DFT results

AlMo4Ti5 (space group P4/mmm, no. 123)
functional: HSE
heat of formation: -0.10 eV atom⁻¹

Br5ClRb2V2 (space group Amm2, no. 38)
functional: PET-OMat-S (machine-learned potential)
remark: not the ground state
heat of formation: -1.40 eV atom⁻¹

Al2Ca2Ga4MgZn (space group C222, no. 21)
functional: HSE
heat of formation: -0.38 eV atom⁻¹

Hg2S4SnZn (space group I-42m, no. 121)
functional: PET-OMAD-S (machine-learned potential)
heat of formation: -0.32 eV atom⁻¹

LuNbO8Si2 (space group I-4, no. 82)
functional: vdW-DF-C09
remark: doubtful: it includes the strain energy of another functional's geometry
heat of formation: -3.09 eV atom⁻¹

Hf2S6Ti (space group R-3, no. 148)
functional: optB86b-vdW
remark: doubtful: it includes the strain energy of another functional's geometry
heat of formation: -1.65 eV atom⁻¹

Sn3SSe3Te2 (space group P3m1)
functional: BEEF-vdW
heat of formation: -0.23 eV atom⁻¹

Ru2Ti (space group Cmcm, no. 63)
functional: GGA-PBEsol
heat of formation: -0.19 eV atom⁻¹

tetragonal Heusler FeRh2Sn
functional: rev-vdW-DF2
remark: not the ground state
heat of formation: -0.23 eV atom⁻¹

Cu2MoRh4W (space group Cmmm, no. 65)
functional: rVV10
remark: doubtful: it includes the strain energy of another functional's geometry
heat of formation: -0.10 eV atom⁻¹

lanthanum orthoniobate (LaNbO4) (space group Cmc2_1, no. 36)
functional: SevenNet-0 (machine-learned potential)
heat of formation: -3.10 eV atom⁻¹

Au5W (space group Cmmm, no. 65)
functional: PET-OMAD-S (machine-learned potential)
heat of formation: 0.33 eV atom⁻¹

L12 Fe3Pt (space group Pm-3m)
functional: r²SCAN
heat of formation: -0.15 eV atom⁻¹

NiPZn (space group P4/nmm, no. 129)
functional: HSE
heat of formation: -0.37 eV atom⁻¹

Ca3HfSb6Zr2 (space group Cm, no. 8)
functional: SG4
heat of formation: -0.73 eV atom⁻¹

AsBIn3Sb3 (space group R3m, no. 160)
functional: GGA-PBEsol
heat of formation: 0.20 eV atom⁻¹